First-principles data

## LaTa₂Si₂ [No. 139]
r2SCAN results
density of states within about 0.2 eV of the Fermi level: 0.326 states/eV per atom

## HfZrPtTe₆ [No. 8]
LDA results
density of states within about 0.2 eV of the Fermi level: 0.184 states/eV per atom

## TaPtSe₃Te [No. 8], (100) plane strained biaxially by +2%
HSE06+D3(BJ) results
density of states within about 0.2 eV of the Fermi level: 0.394 states/eV per atom

## CeV₂ [No. 191]
HSE12s results
density of states within about 0.2 eV of the Fermi level: 1.199 states/eV per atom
mean Fermi velocity: 3.128 10⁵ m/s

## CaNi₂Sb₂ [No. 139]
HSE06 results
density of states within about 0.2 eV of the Fermi level: 0.319 states/eV per atom

## Ni₂PbGa₂ [No. 194], at the lattice parameters of Pt₂PbGa₂
r2SCAN results
density of states within about 0.2 eV of the Fermi level: 0.484 states/eV per atom
shear modulus (Hill average): 24.48 GPa
Young's modulus (Hill average): 60.40 GPa
elastic constant C11: 65.01 GPa
elastic constant C12: 29.27 GPa
elastic constant C13: 23.24 GPa

## Mg₅PdIn₂ [No. 139], (001) plane strained biaxially by -0.5%
r2SCAN results
remark: doubtful
density of states within about 0.2 eV of the Fermi level: 0.307 states/eV per atom

## PdAg₂Sn₄ [No. 12]
PBEsol results
density of states within about 0.2 eV of the Fermi level: 0.369 states/eV per atom
shear modulus (Hill average): 24.95 GPa
Young's modulus (Hill average): 67.97 GPa
Poisson's ratio (Hill average): 0.362
longitudinal speed of sound in a polycrystal: 3.647 km/s
transverse speed of sound in a polycrystal: 1.695 km/s